HISS predicts that an S vacancy with added 2 F near the interface of amorphous SiO2 on monolayer MoS2 (1.5 Å into the monolayer MoS2 from interface 1) (remark: one site in one model; shallow levels aren't counted; a nearby site is lower; a lower state of another sort isn't counted; the defect moves or rebonds away from this site; includes a wider rearrangement of the stack) has an equilibrium charge state at EF = E_VBM of monolayer MoS₂ of 2 e and a most stable charge state for EF at the CBM of single-layer MoS₂ of -1 e.